DFT results

DFT-PBEsol gives Mg2Cd3S4Te (I-4m2) an E_f of -0.86 eV per atom.

DFT (LDA) predicts that In3GaSbAs3 (Pmm2) (+2% biaxial strain in the (001) plane) has a volume of 28.4 Å^3/atom.

optB88-vdW gives a two-dimensional structure of Sn₂TiZrS₈ (remark: doubtful: the gap is so narrow that the bands may be crossed or inverted) a calculated smallest valence-to-conduction band gap at the same k-point of 0.114 eV.

HSE06@PBE gives Zn₂Mg₆Te₇Se (#44) a calculated smallest valence-to-conduction band gap at the same k-point of 1.148 eV.